DFT results

Crystal & System & Functional & Remark & Result \\
\hline
interstitial C near the interface of SiO2 on 4H-SiC(1-100) & 1.1 Å into the amorphous SiO2 from interface 1, bonded to 1 C + 1 O at charge +2, bonded to 1 O + 2 Si at charge -2, Fermi level at the VBM of 4H-SiC, against graphite & DFT-HSE06 & one site in one model; includes a wider rearrangement of the stack; its rebonding leaves an atom further out short of a bond; the defect moves or rebonds away from this site; its depth differs with its charge; not checked against measurements & formation energy (charge +1) 2.32 eV \\
mono(acetylacetonate) fragment Al(acac) on Rh(100) & acac: acetylacetonate & RPBE//rev-vdW-DF2 & the same calculation in rev-vdW-DF2 missed its lab check & formation energy (against Al(s), CH4(g), H2O(g) and H2(g)) 4.25 eV \\